| compound | case | functional | remark | anharmonic wavenumber (Morse estimate) [cm-1] |
|---|---|---|---|---|
| amorphous SiO$_{2}$ surface with 4.1 OH groups per nm² | band of the O-H stretch of hydrogen-bonded OH bonded to Si (the lower in wavenumber of 2 such; one mode per cell) at the reacting site before the step O-H* + Si(nPr)(OMe)3 → O-Si(OMe)3* + C3H8, 1.5 nm² per periodic cell | r2SCAN+rVV10 | such values missed their lab check in r2SCAN+rVV10; one small patch, and a learned potential made the glass; rough for a hydrogen-bonded group | 3197 |